First-principles data

formula & space group & method & remark & result \\
\hline
MgGeF6 & P312 & r²SCAN & - & mean net atomic charge of Mg from Bader analysis 1.81 e; mean net atomic charge of Ge from Bader analysis 2.83 e; mean net atomic charge of F from Bader analysis -0.77 e \\
FeCoS$_4$ & P2$_1$/c & r²SCAN & - & logarithmic volume derivative of the magnetic moment 1.83; bulk modulus 130 GPa \\
La$_8$P$_3$SeS$_4$ & R$\bar{3}$m & r²SCAN+rVV10 & - & bulk modulus K 82 GPa \\
Sr3Zn2Al7 & R-3m & r²SCAN & - & mean Bader atomic volume of strontium 19.3 Å3; mean Bader atomic volume of zinc 22.4 Å3; mean Bader atomic volume of aluminum 22.1 Å3 \\
RuHf$_6$Si$_2$ & P$\bar{6}$2m & r²SCAN & - & Im ε$_{inter}$ at ħω = 3 eV 16; Im ε$_{inter}$ at ħω = 5 eV 11 \\
CeCo2CmO6 & P21 & r²SCAN+U & - & ΔH$_f$ -2.5 eV per atom \\
TiSc$_4$N$_5$ & I4/mmm & r²SCAN & - & Drude plasma frequency 3.61 eV; Fermi-surface rms average of v$_F$ 5.98 ×10⁵ m/s; bulk resistivity × electron mean free path 23.1 ×10⁻¹⁶ Ω m²; minimum unscreened plasma frequency 2.43 eV; maximum Drude plasma frequency 4.08 eV; resistivity × MFP along the best axis 18.8 ×10⁻¹⁶ Ω m² \\
Pu$_2$NpCs$_2$Se$_6$ & C2/m & r²SCAN+rVV10 & - & effective density of states for holes at T = 300 K 1.3e+21 cm^-3; E(VB) − E(VB−1) in the spin channel of the valence-band maximum 0.00 eV; depth of the opposite-spin valence-band top below the VBM 1.20 eV \\
GaV$_{12}$As$_3$ & Pmmm & r²SCAN & - & optical reflectivity R at 450 nm 60 %; optical reflectivity R at 550 nm 61 %; optical reflectivity R at 633 nm 62 %; optical reflectivity R at 650 nm 61 % \\
Al$_3$AgTi$_2$ & R$\bar{3}$m & r²SCAN & - & logarithmic volume derivative of the magnetic moment 1.05; bulk modulus 120 GPa \\
Ba$_6$P$_3$O & Cmc2$_1$ & r²SCAN+rVV10 & - & elastic stiffness constant C$_{11}$ 49.9 GPa; elastic stiffness constant C$_{12}$ 17.3 GPa; elastic stiffness constant C$_{13}$ 18.9 GPa; elastic stiffness constant C$_{22}$ 49.7 GPa; elastic stiffness constant C$_{23}$ 18.1 GPa; elastic stiffness constant C$_{33}$ 60.8 GPa \\
CaNiBN & P4/nmm & r²SCAN & - & computed bandgap energy 0.0 eV \\
BiIn$_5$Mg$_4$ & Pmmm & r²SCAN & elastically unstable & elastic stiffness constant C$_{44}$ 10.7 GPa; elastic stiffness constant C$_{55}$ -4.8 GPa; elastic stiffness constant C$_{66}$ 8.6 GPa \\
Ca6CeTe8 & Fm-3m & r²SCAN+rVV10 & - & mean net atomic charge of Ca from Bader analysis 1.47 e; mean net atomic charge of Ce from Bader analysis 1.71 e; mean net atomic charge of Te from Bader analysis -1.32 e \\
CrLaF$_6$ & R$\bar{3}$m & r²SCAN + spin-orbit coupling & - & magnetocrystalline anisotropy constant -0.090 MJ/m³; anisotropy energy E$_{ani}$ -0.054 meV per magnetic atom; spin magnetization 0.36 T \\
MnRh4Sn2 & R-3m & r²SCAN & - & Sn 5p orbital occupancy per atom 2.6; centroid of the occupied Sn 5p PDOS (E$_F$ = 0) -3.77 eV \\
RhCd$_6$O$_8$ & Fm$\bar{3}$m & r²SCAN & - & Im ε$_{inter}$ at ħω = 3 eV 2.0; Im ε$_{inter}$ at ħω = 5 eV 5.5 \\
CeOS & P4/nmm & r²SCAN & - & magnitude of C$_Q$(S) 3.60 MHz; frequency of the uppermost S NQR line 1.80 MHz \\
beta-Ni$_2$ThP$_2$ & - & r²SCAN & - & DOS at E$_F$ with SOC 0.43 per eV per atom \\
Zn$_2$Pd$_2$La & I4/mmm & r²SCAN & - & DOS(E$_F$) 0.46 per eV per atom \\
MgY$_3$La$_2$ & P$\bar{1}$ & r²SCAN & - & elastic stiffness constant C$_{11}$ 61.0 GPa; elastic stiffness constant C$_{12}$ 18.9 GPa; elastic stiffness constant C$_{13}$ 23.2 GPa; elastic stiffness constant C$_{22}$ 69.3 GPa; elastic stiffness constant C$_{23}$ 11.4 GPa; elastic stiffness constant C$_{33}$ 65.9 GPa \\
Cs$_2$SeBr$_2$Cl$_4$ & I4/mmm & r²SCAN+rVV10 & - & mean net atomic charge of Cs from Bader analysis 0.87 e; mean net atomic charge of Se from Bader analysis 1.14 e; mean net atomic charge of Br from Bader analysis -0.41 e; mean net atomic charge of Cl from Bader analysis -0.51 e \\
Fe$_8$W$_3$Nb & P3m1 & r²SCAN & - & DOS at E$_F$ with SOC 0.58 per eV per atom; spin-orbit-corrected cohesive energy E$_{coh}$ 5.40 eV per atom \\
Cu$_2$NiY & R3m & r²SCAN & - & Im ε$_{inter}$ at ħω = 0.5 eV 81; Im ε$_{inter}$ at ħω = 0.75 eV 54; Im ε$_{inter}$ at ħω = 1 eV 28; Im ε$_{inter}$ at ħω = 1.25 eV 18; Im ε$_{inter}$ at ħω = 1.5 eV 19; Im ε$_{inter}$ at ħω = 2 eV 17 \\